Compound & Symmetry & Case & Theory & Remark & Result \\
\hline
Ag1 In1 Zr2 & P4/mmm & (110) surface, 4.4 Å thin film & vdW-DF-C09 & - & mean density of states in a window of roughly ±0.2 eV centred on E$_{F}$ 1.608 states/eV per atom \\
Ag1 Sr2 Zn1 & Amm2 & (010) surface, 9.1 Å thin film & PBEsol & - & mean density of states in a window of roughly ±0.2 eV centred on E$_{F}$ 0.644 states/eV per atom \\
Hf4TiN5 & I4/m & (110) surface, 14.9 Å film & PBEsol & - & mean density of states in a window of roughly ±0.2 eV centred on E$_{F}$ 0.416 states/eV per atom \\
Ti3TaIn2C2 & P3m1 & - & PBEsol & - & mean density of states in a window of roughly ±0.2 eV centred on E$_{F}$ 0.374 states/eV per atom; Voigt–Reuss–Hill shear modulus 106.2 GPa; E$_{VRH}$ 258.4 GPa; elastic tensor component C$_{11}$ 305.8 GPa; elastic tensor component C$_{12}$ 74.57 GPa; elastic tensor component C$_{13}$ 85.62 GPa \\
MoSi2 & Pnma & (001) surface, 8.4 Å film & r2SCAN & - & mean density of states in a window of roughly ±0.2 eV centred on E$_{F}$ 0.224 states/eV per atom \\
ScTi4In5 & P4/mmm & (110) surface, 8.5 Å film & r2SCAN+D3(BJ) & - & mean density of states in a window of roughly ±0.2 eV centred on E$_{F}$ 0.539 states/eV per atom \\
Ag1 Ge2 Hf1 & P4/nmm & (100) surface, 9.6 Å thin film & PBEsol & - & mean density of states in a window of roughly ±0.2 eV centred on E$_{F}$ 0.560 states/eV per atom \\
Ta5 Ti2 & I4/mmm & (100) surface, 4.9 Å thin film & PBEsol & - & mean density of states in a window of roughly ±0.2 eV centred on E$_{F}$ 1.059 states/eV per atom \\
Ag1 Pd1 S4 V2 & P$\bar{3}$m1 & (11$\bar{2}$0) surface, 6.2 Å thin film & HSE06 & - & mean density of states in a window of roughly ±0.2 eV centred on E$_{F}$ 0.228 states/eV per atom \\
Pt5 Ta1 & Cmmm & (010) surface, 17.7 Å thin film & r2SCAN+SOC & - & mean density of states in a window of roughly ±0.2 eV centred on E$_{F}$ 0.653 states/eV per atom \\
ZrPd2In & P4/mmm & (110) surface, 4.8 Å film & LDA & - & mean density of states in a window of roughly ±0.2 eV centred on E$_{F}$ 0.892 states/eV per atom \\
florenskyite (TiFeP) & - & (001) surface, 6.7 Å thin film & r2SCAN & doubtful & mean density of states in a window of roughly ±0.2 eV centred on E$_{F}$ 0.502 states/eV per atom; electron spin polarization in an energy window around E$_{F}$ -0.40 %; largest atomic spin magnetic moment 2.720 μB \\
Ni2 Te1 Y2 & P$\bar{6}$m2 & (11$\bar{2}$0) surface, 8.0 Å thin film & HSE03 & - & mean density of states in a window of roughly ±0.2 eV centred on E$_{F}$ 0.486 states/eV per atom \\
Hf1 N2 Sc1 & P4/mmm & (110) surface, 6.7 Å thin film & r2SCAN & - & mean density of states in a window of roughly ±0.2 eV centred on E$_{F}$ 0.207 states/eV per atom \\
Cs2 Fe1 H6 Na1 & P$\bar{3}$m1 & - & r2SCAN & - & mean density of states in a window of roughly ±0.2 eV centred on E$_{F}$ 0.533 states/eV per atom; electron spin polarization in an energy window around E$_{F}$ -100 %; largest atomic spin magnetic moment 1.107 μB \\
Co4 Zn1 & I4/m & - & r2SCAN+SOC & - & mean density of states in a window of roughly ±0.2 eV centred on E$_{F}$ 0.703 states/eV per atom; largest atomic spin magnetic moment 1.798 μB; maximum absolute site-resolved orbital moment m$_{orb}$ 0.074 μB \\
Mg2 Sr1 Zn2 & I4/mmm & (100) surface, 13.3 Å thin film & r2SCAN+rVV10 & - & mean density of states in a window of roughly ±0.2 eV centred on E$_{F}$ 0.596 states/eV per atom \\
Au1 Ge2 La1 Pd1 & P4/nmm & (100) surface, 6.6 Å thin film & vdW-DF-cx & - & mean density of states in a window of roughly ±0.2 eV centred on E$_{F}$ 0.734 states/eV per atom \\
Ga7 Zr3 & C2/m & - & v2-sregTM & - & mean density of states in a window of roughly ±0.2 eV centred on E$_{F}$ 0.377 states/eV per atom \\
Fe4 Ga1 Zn1 & C2/m & - & r2SCAN & - & mean density of states in a window of roughly ±0.2 eV centred on E$_{F}$ 0.335 states/eV per atom; electron spin polarization in an energy window around E$_{F}$ -10.62 %; largest atomic spin magnetic moment 2.591 μB \\
Ti5Mo & P-1 & (001) surface, 19.8 Å film & r2SCAN & - & mean density of states in a window of roughly ±0.2 eV centred on E$_{F}$ 1.322 states/eV per atom \\
Al8 W3 & - & (100)-cut slab, thickness ≈ 13 Å, indexed as {320} in the underlying tetragonal cell, Co substituted for the outermost Al & r2SCAN & doubtful: the cell isn't fully relaxed & mean density of states in a window of roughly ±0.2 eV centred on E$_{F}$ 0.247 states/eV per atom; electron spin polarization in an energy window around E$_{F}$ -2.82 %; largest atomic spin magnetic moment 1.774 μB \\
Al2 Ir1 La1 & Cmcm & (001) surface, 3.7 Å thin film & vdW-DF-C09 & - & mean density of states in a window of roughly ±0.2 eV centred on E$_{F}$ 0.968 states/eV per atom \\
La2HfZrPt2 & Ibam & (001) surface, 7.0 Å film & HSE06 & - & mean density of states in a window of roughly ±0.2 eV centred on E$_{F}$ 0.884 states/eV per atom \\
Ru3 V1 & P6$_{3}$/mmc & - & HSE06 & - & mean density of states in a window of roughly ±0.2 eV centred on E$_{F}$ 1.017 states/eV per atom \\
Ca1 Ni1 Si2 & Cmcm & - & LDA & - & mean density of states in a window of roughly ±0.2 eV centred on E$_{F}$ 0.414 states/eV per atom \\
Bi1 La2 Sb1 Sc2 & I4mm & - & vdW-DF3-opt2 & - & mean density of states in a window of roughly ±0.2 eV centred on E$_{F}$ 1.536 states/eV per atom \\
Ge3 Pd2 & Pnma & (100) surface, 8.4 Å thin film & HSE06 & doubtful & mean density of states in a window of roughly ±0.2 eV centred on E$_{F}$ 0.591 states/eV per atom \\
body-centered cubic V & - & (10$\bar{1}$0) surface, 11.1 Å thin film & HSE06 & - & mean density of states in a window of roughly ±0.2 eV centred on E$_{F}$ 1.129 states/eV per atom \\
Co8 Fe1 & I4/mmm & - & vdW-DF-cx+SOC & - & mean density of states in a window of roughly ±0.2 eV centred on E$_{F}$ 1.059 states/eV per atom; largest atomic spin magnetic moment 2.533 μB; maximum absolute site-resolved orbital moment m$_{orb}$ 0.073 μB \\
Co2 Pt1 Si2 & - & (100)-cut slab, thickness t ≈ 13 Å (ordered-cell indices), Ir substitution at the outermost Co sites & PBEsol & - & mean density of states in a window of roughly ±0.2 eV centred on E$_{F}$ 0.645 states/eV per atom \\
Ag2V3S6Te & P-62m & (10-10) surface, 4.7 Å film & r2SCAN & - & mean density of states in a window of roughly ±0.2 eV centred on E$_{F}$ 0.503 states/eV per atom \\